Calculated properties

When ordered LiMg4In0.5Ga0.5O6 [C2/m] is calculated with r2SCAN+rVV10, the crystallographic density D_x is 4.36 g/cm³, the energy above the lowest-energy combination of other phases is 37 meV atom⁻¹ and the cohesive energy E_c is 5.09 eV per atom.
When scandium(III) telluride (Sc2Te3) [R-3m] is calculated with r2SCAN, the crystallographic density D_x is 5.05 g/cm³, the energy above the lowest-energy combination of other phases is 56 meV atom⁻¹ and the cohesive energy E_c is 4.36 eV per atom. Experimentally, Sc2Te3 (phase not stated) has a density of 5.29 g/cm³ and a cohesive energy of 4.38 eV per atom (heats of formation).
We ran r2SCAN on the lead magnesium oxide PbMg2O4 [P4_122] and found that its crystallographic density D_x is 6.20 g/cm³, its energy above the lowest-energy combination of other phases is 25 meV atom⁻¹ and its cohesive energy E_c is 4.62 eV per atom.
When the zinc aluminum boride Zn6Al10B [R3m] is calculated with r2SCAN, the crystallographic density D_x is 4.36 g/cm³, the energy above the lowest-energy combination of other phases is 107 meV atom⁻¹, the cohesive energy E_c is 2.90 eV per atom and the total DOS at the Fermi energy is 0.31 per eV per atom.
We ran r2SCAN on the strontium aluminum nitride Sr3Al2N4 [Pnna] and found that its volume is 15.7 Å³ per atom.
When As3Pt10Te17 [Cm] (spin-paired calculation) is calculated with r2SCAN, the volume is 24.9 Å³ per atom.
When the tungsten rhenium cobalt phosphide WReCo2P2 [Pmn2_1] is calculated with r2SCAN, the incompressibility is 288 GPa.
We ran r2SCAN+rVV10 on ordered Ba0.5Sr0.5SiN2 [Pbcm] and found that its modulus of elasticity in shear is 25 GPa and its modulus of elasticity in tension is 71 GPa.